Simulation summary

r²SCAN gives the ScNb$_2$B$_6$(10$\bar{1}$2) surface (space group P6/mmm) an E$_{vac}$ − E$_F$ of 4.01 eV.
r²SCAN gives the Mn$_3$Al$_2$B$_2$(151) surface (space group Cmmm) an E$_{vac}$ − E$_F$ of 4.47 eV.
r²SCAN predicts that the Mg$_7$Pt$_2$Au$_2$(001) surface (space group I4/mmm) has an E$_{vac}$ − E$_F$ of 2.92 eV.
r²SCAN predicts that the Sr$_2$Pt$_2$Cu(001) surface (space group Immm) has an E$_{vac}$ − E$_F$ of 2.14 eV.
r²SCAN predicts that the Ta$_5$GaSn$_2$(411) surface (space group I4/mcm) has an E$_{vac}$ − E$_F$ of 4.22 eV.
r²SCAN predicts that the Hf$_2$GaN(10$\bar{1}$0) surface (space group P6$_3$/mmc) has an E$_{vac}$ − E$_F$ of 3.69 eV.
r²SCAN+rVV10 gives the BaInAs(011) surface (space group Pnma) an E$_{vac}$ − E$_F$ of 2.49 eV.
r²SCAN+rVV10 predicts that the (201) surface of NaIn2Ga (space group P4/mmm) has an E$_{vac}$ − E$_F$ of 3.42 eV.
r²SCAN gives the (0001) surface of Sc3Ru2Au (space group P-3m1) an E$_{vac}$ − E$_F$ of 3.80 eV.
GGA-PBEsol gives the B2 ScPt(211) surface an E$_{vac}$ − E$_F$ of 3.49 eV.
r²SCAN+rVV10 predicts that the (211) surface of Ag8Se (space group I4/mmm) has an E$_{vac}$ − E$_F$ of 4.54 eV.
r²SCAN predicts that the La$_3$Ge$_2$Cl(011) surface (space group Immm) has an E$_{vac}$ − E$_F$ of 2.92 eV.
r²SCAN gives the LaPdSi$_2$(131) surface (space group Cmcm) an E$_{vac}$ − E$_F$ of 3.69 eV.
r²SCAN gives the Hf$_3$PtN(100) surface (space group Pnma) an E$_{vac}$ − E$_F$ of 3.08 eV.
r²SCAN gives the Sc$_2$SbS(111) surface (space group Pnma) an E$_{vac}$ − E$_F$ of 2.94 eV.
r²SCAN+rVV10 predicts that the (100) surface of Ba4O3 (space group Pm-3m) has an E$_{vac}$ − E$_F$ of 2.19 eV.